First-principles data

* ordered AlP$_{0.5}$As$_{0.5}$ (R3m): DFT (PBEsol) hole mass (harmonic mean over directions) 0.270 m_e
* α-caesium antimony chloride (P321), under an applied pressure of 8 GPa: LAK hole mass (harmonic mean over directions) 0.778 m_e
* YLuSi2O7 (C2/m), -1% biaxial strain in the (100) plane: DFT (PBEsol) hole mass (harmonic mean over directions) 2.870 m_e, energy relative to the unstrained cell 1.849 meV/atom, mean in-plane stress, positive in tension -2.132 GPa
* Ta$_{3}$N$_{5}$ (tritantalum pentanitride) (Imm2): GLLB-SC hole mass (harmonic mean over directions) 0.749 m_e
* ordered SnS$_{1.25}$Se$_{0.75}$ (Cm), -1.5% equibiaxial strain in (001): DFT (PBE) (remark: doubtful) hole mass (harmonic mean over directions) 0.722 m_e
* HgCa$_{2}$B$_{2}$O$_{6}$ (R$\bar{3}$m): DFT (PBE) (remark: doubtful) hole mass (harmonic mean over directions) 1.354 m_e
* ScNbO$_{4}$ (scandium orthoniobate) (Cmmm), at the lattice parameters of YNbO$_{4}$: DFT (PBEsol) hole mass (harmonic mean over directions) 2.463 m_e
* ordered Ga$_{0.75}$Al$_{0.25}$N (P3m1), under biaxial strain of +1% in the (0001) plane, other dimensions fixed: DFT (PBEsol) hole mass (harmonic mean over directions) 0.482 m_e